Within DD-PBE0 on HSE06 geometries, an interstitial fluorine atom neighboring an aluminum atom occupying a silicon lattice site in 4H-SiC (4H polytype, charge -1, spin 1/2, on the hexagonal site of Si, about C1 symmetry, nucleus: C with 3 Si at 1.83 to 1.90 Å, with the most spin) (remark: this charge is never the stable one) is found to have an isotropic ¹³C hyperfine coupling a of 51.5 MHz, an axial ¹³C hyperfine coupling b (A∥ = a + 2b) of 55.7 MHz and a net spin on the atom (in its Voronoi cell) of 0.591 electrons.
A substitutional sulfur impurity neighboring a substitutional sulfur impurity in cubic diamond (C) (charge +1, spin 1/2, about C2h symmetry, nucleus: C with 3 C at 1.47 to 1.55 Å and 1 S at 1.67 Å, 1.67 Å from the atom with the most spin, mean of 2 alike) was studied in PBEsol on HSE06 geometries, where its isotropic ¹³C hyperfine coupling a equals -3.55 MHz, its axial ¹³C hyperfine coupling b (A∥ = a + 2b) equals -0.85 MHz and its net spin on the atom (in its Voronoi cell) equals 0.006 electrons.